zircon-type thorium germanate, -1% strain applied along the [100] axis / GGA-PBEsol / energy relative to the unstrained cell: 1.140 meV/atom / uniaxial stress, positive in tension: -2.564 GPa
Bi2FeAlO6 (R3, No. 146), +3% uniaxial deformation along [0001], cell otherwise fixed / GGA-PBE / largest spin moment on one atom: 3.704 μB / energy relative to the unstrained cell: 4.330 meV/atom / uniaxial stress, positive in tension: 4.109 GPa